Simulation summary

We ran HSE on yttrium substituting for silicon in beta-Si3N4 (charge +1, spin 1, about Cs symmetry) and found that its sum of N atomic spin populations is 2.00 electrons, its sum of Si atomic spin populations is 0.00 electrons and its sum of Y atomic spin populations is 0.00 electrons.